{"formula": "Ag3NO3Se", "sg": "R3c", "case": "Br substituting for Se, 1 in 4", "xc": "DFT (PBEsol)", "substitution energy [eV]": 4.18}
{"formula": "Hf₃Co₆B₃Si₂Ge", "sg": "Fmm2", "xc": "TM", "D(E) averaged from about 0.4 eV below to about 0.4 eV above EF [states/eV per atom]": 0.475}